Calculated properties

Compound & Case & Theory & Remark & Result \\
\hline
(0001)-oriented α-Al$_2$O$_3$ with its surface hydroxylated to 15.3 bridging OH per nm² & surface O atom (bonded to 2 Al, and to Al of the adsorbate; accepting an H bond from O; 0.1 Å above the adsorbate-free surface's top heavy atom) beside the adsorbed product of the step O-SiMe3* + Al2Me6 → O-Al2Me5* + SiMe4 (earlier: SiMe3(NMe2) binds at O-H and loses NMe2 as HNMe2), surface coverage 0.73 nm⁻² & HSE06 ΔSCF on r2SCAN+rVV10 geometries & its lab check passed, but had no case like this; the product may have lower forms & O 1s binding energy (referenced to the vacuum level of the adsorbate-free surface, calibrated to one measured line) 534.03 eV; binding energy offset of the oxygen 1s photoemission peak from the substrate's own peak -0.13 eV \\
SiO$_2$ (amorphous, 4.1 surface OH per nm²) & O atom (in ClHHfO; bonded to H and Hf) of the adsorbed product of the step (O)2HfCl2* + H2O → (O)2HfCl(OH)* + HCl (earlier: HfCl4 binds at O-H and loses Cl as HCl, then the grafted group loses Cl as HCl to another O-H), surface coverage 0.69 nm⁻² & r2SCAN ΔSCF on r2SCAN+rVV10 geometries & its lab check passed, but had no case like this; one small patch, and a learned potential made the glass; the surface is metastable, as it has a lower form; the product may have lower forms & O 1s binding energy (referenced to the vacuum level of the adsorbate-free surface, calibrated to one measured line) 537.92 eV; binding energy offset of the oxygen 1s photoemission peak from the substrate's own peak -0.28 eV; initial-state component of the O 1s binding energy shift with respect to the substrate line -0.36 eV; final-state relaxation term in BE(O 1s) − BE(substrate O 1s) 0.08 eV \\
hydroxylated ($\bar{1}$11) surface of monoclinic HfO$_2$ with 2.3 terminal and 2.3 bridging OH groups per nm² & surface O atom (bonded to H and Hf, and to W of the adsorbate; donating an H bond to O; 0.1 Å above the adsorbate-free surface's top heavy atom) beside intact adsorbed WF6, surface coverage 0.76 nm⁻² & PBEsol ΔSCF on r2SCAN+rVV10 geometries & its lab check passed, but had no case like this & O 1s binding energy (referenced to the vacuum level of the adsorbate-free surface, calibrated to one measured line) 537.18 eV; binding energy offset of the oxygen 1s photoemission peak from the substrate's own peak 1.84 eV \\